| formula | space group | system | functional | result |
|---|---|---|---|---|
| ordered W₀.₇₅Mo₀.₂₅ | Fm-3m | dilute Ti dopant | DFT (r2SCAN) | solution enthalpy ΔH_sol of titanium -0.91 eV; E_sol(Ti) at the solubility limit -0.10 eV; change in supercell volume due to one Ti atom -0.6 Å^3; binding energy E_b of the Ti–vacancy pair -0.14 eV |
| D03 Ta₃W | Fm-3m | dilute Ti dopant | DFT (r2SCAN) | solution enthalpy ΔH_sol of titanium 0.05 eV; E_sol(Ti) at the solubility limit 0.05 eV; change in supercell volume due to one Ti atom -1.2 Å^3 |